Computed values

PET-OMat-S (machine-learned potential) gives Mo2 P4 Ta1 W1 (Amm2, orthorhombic) an arithmetic mean of the Voigt and Reuss shear moduli of 134.5 GPa, a Young's modulus E in the Hill approximation of 332.1 GPa, a ν (Hill average) of 0.235, a longitudinal sound velocity v$_l$ (polycrystalline) of 6.399 km s⁻¹, an isotropic aggregate V$_S$ of 3.765 km s⁻¹ and a Debye temperature (elastic) of 504.9 K.